First-principles data

DFT-PBEsol predicts that cesium hexachloroplumbate(IV) in P-3m1, no. 164 has a lowest q = 0 optical phonon frequency ν_opt (minus sign if imaginary) of 40.22 cm^-1, a mean electronic dielectric constant ε∞ of 3.433 and an orientationally averaged refractive index in the long-wavelength limit of 1.853.

BEEF-vdW gives CsMgSbBr6 in P312 a lowest q = 0 optical phonon frequency ν_opt (minus sign if imaginary) of 24.76 cm^-1.

LDA+SOC gives B2 InPd ([111] axis strained uniaxially by +2.25%) a lowest q = 0 optical phonon frequency ν_opt (minus sign if imaginary) of 129.2 cm^-1.

DFT-PBEsol predicts that GaRh2B2 in I4/mmm, no. 139 has a lowest q = 0 optical phonon frequency ν_opt (minus sign if imaginary) of 170.4 cm^-1.

PET-OMat-S (machine-learned potential) predicts that Sc6InN7 in R-3 has a lowest q = 0 optical phonon frequency ν_opt (minus sign if imaginary) of 155.7 cm^-1, an average κL at 300 K of 12.13 W/(m K), a lattice thermal conductivity perpendicular to the c axis at 300 K of 12.02 W/(m K), a κL along the c axis at 300 K of 12.33 W/(m K) and an isotropic average of the lattice thermal conductivity tensor at 300 K in the absence of isotopic disorder of 12.13 W/(m K).

DFT-PBEsol gives ZnAgYCa in F-43m, no. 216 a lowest q = 0 optical phonon frequency ν_opt (minus sign if imaginary) of 76.08 cm^-1, an electron-phonon coupling parameter of 0.343 and a mean free path of electrons at 300 K of 6.699 nm.

PET-OMAD-S (machine-learned potential) gives Cu5Ag in P4/mmm, no. 123 ([110] axis strained uniaxially by -0.75%) a lowest q = 0 optical phonon frequency ν_opt (minus sign if imaginary) of 79.13 cm^-1.

PET-OMat-S (machine-learned potential) gives Ga2Ag2GeO6 in C2/m, no. 12 (P = 9 GPa) a lowest q = 0 optical phonon frequency ν_opt (minus sign if imaginary) of 54.87 cm^-1.